{"compound": "Ag–ZnS–GaAs(110) heterostructure with 3 atomic planes of ZnS", "method": "PBEsol", "log₁₀(midgap DOS) [per eV and cm²]": 13.35, "work of separation per unit area [J/m2]": 1.27}